First-principles data

## Li7Ag5Se6 in No. 5
DFT (r2SCAN) results
ρ_calc: 5.02 g/cm3
E_hull (compound itself excluded from the hull): 18 meV atom⁻¹
E_coh: 3.12 eV per atom

## BaNi2GeP in No. 62, no spin
r2SCAN+rVV10 results
ρ_calc: 6.15 g/cm3
E_coh: 4.66 eV per atom
DOS at E_F: 0.37 per eV per atom

## La2GeI2 in No. 194
r2SCAN+rVV10 results
ρ_calc: 5.32 g/cm3
E_hull (compound itself excluded from the hull): 133 meV atom⁻¹
E_coh: 4.44 eV per atom

## Sr2IrSi3 in No. 191
DFT (r2SCAN) results
ρ_calc: 5.42 g/cm3
E_hull (compound itself excluded from the hull): 47 meV atom⁻¹
E_coh: 4.76 eV per atom
DOS at E_F: 0.62 per eV per atom

## Rb2SnSi2O7 in R-3m
DFT (PBE) results
ρ_calc: 4.25 g/cm3
E_hull (compound itself excluded from the hull): 28 meV atom⁻¹
E_coh: 5.24 eV per atom

## SrCoO2F in Pmmm
r2SCAN+U results
ρ_calc: 5.52 g/cm3
DOS at E_F: 0.20 per eV per atom

## NiBi2 in No. 63
r2SCAN+rVV10 results
ρ_calc: 10.66 g/cm3
E_hull (compound itself excluded from the hull): 75 meV atom⁻¹
E_coh: 3.26 eV per atom
DOS at E_F: 0.52 per eV per atom

## NaPrTc2O6 in No. 31
r2SCANh results
ρ_calc: 6.42 g/cm3